Formula & System & Theory & Remark & Work function with the adsorbate [eV] \\
\hline
(2×2)-O_hcp/Ru(0001) at θ_O = 0.25 & adsorbed atomic N, surface coverage 0.99 nm⁻² & r²SCAN on r²SCAN+rVV10 geometries & - & 5.41 \\
clean (111) surface of copper & intact adsorbed HNMe2, surface coverage 1.14 nm⁻² & r²SCAN on r²SCAN+rVV10 geometries & - & 3.72 \\
clean (111) surface of iridium & intact adsorbed SiMe3(OMe), surface coverage 0.98 nm⁻² & r²SCAN on r²SCAN+rVV10 geometries & - & 4.28 \\
bare NiAl(110) & intact adsorbed SO2, coverage 1.08 per nm² & r²SCAN on r²SCAN+rVV10 geometries & - & 5.01 \\
clean RuAl(110) slab & reacted RuCp2 (split into C10H9Ru (on Al and Ru) and H (on Ru)), surface coverage 1.00 nm⁻² & r²SCAN on r²SCAN+rVV10 geometries & other products may be lower & 3.44 \\
clean NiSi(010) (Pnma setting, b the shortest axis) & reacted WF6 (split into F5W (on Si) and F (on Si)), surface coverage 0.89 nm⁻² & r²SCAN on r²SCAN+rVV10 geometries & the thin slab distorts; the surface is metastable, as it has a lower form; other products may be lower & 5.46 \\
clean (110) surface of tungsten & reacted H2S (split into S (on W) and 2 × H (on W)), surface coverage 0.88 nm⁻² & r²SCAN on r²SCAN+rVV10 geometries & other products may be lower & 4.87 \\
adsorbate-free cubic-phase TaN(100) with structural distortion & intact adsorbed NH2, surface coverage 0.65 nm⁻² & r²SCAN on r²SCAN+rVV10 geometries & the thin slab distorts; the surface is metastable, as it has a lower form & 3.15 \\